Computed values

Formula  Case  Method  Mean Born effective charge of beryllium at right angles to the c axis [e]  Mean c-axis Born effective charge of Be [e]  Mean Born effective charge of magnesium at right angles to the c axis [e]  Mean c-axis Born effective charge of Mg [e]  Mean Born effective charge of oxygen at right angles to the c axis [e]  Mean c-axis Born effective charge of O [e]
wurtzite BeO with Mg on 4.17% of the cation sites  stress-free, one quasi-random Be46Mg2O48 cell  r2SCAN+rVV10  1.81  1.86  1.91  2.02  -1.81  -1.87